PBEsol run on Fe3Co3Cu4 (P3m1) finished: cell volume per atom = 10.9 Å3/atom
r2SCAN run on Pd₂Cu₂Ag₃ (Cm, #8), (010) in-plane biaxial strain of +1% finished: cell parameter a = 8.983 angstrom, b = 3.768 angstrom, c = 6.288 angstrom, theoretical density = 10.46 g/cm3, mean nearest-neighbour distance = 2.711 angstrom, shortest Cu–neighbor distance in the first coordination shell = 2.668 angstrom